Computed values

Al2NiLi (No. 225), element: Li
functional: PBEsol, harmonic
root-mean-square displacement of Li along one axis at 298 K by PBEsol: 0.099 Å

Be4Li3Si4 (No. 139), element: Li
functional: PBEsol, harmonic
root-mean-square displacement of Li along one axis at 298 K by PBEsol: 0.167 Å

LiSn3 (F-43m), element: Li
functional: PBEsol, harmonic
root-mean-square displacement of Li along one axis at 298 K by PBEsol: 0.181 Å